Q: What does optB86b-vdW give for a bilayer of α-In2Se3-type Al2Se3 (fourfold side down) in AbBcA AcCbA stacking (registry given bottom first, anions in caps) (remark: not checked against measurements; rough, as the gap is nearly or fully closed; sensitive to the choice of valence shells)?
A: The energy relative to AbBcA BaAcB stacking is 73.00 meV per unit cell and the interlayer spacing between the facing atomic planes is 3.874 Å.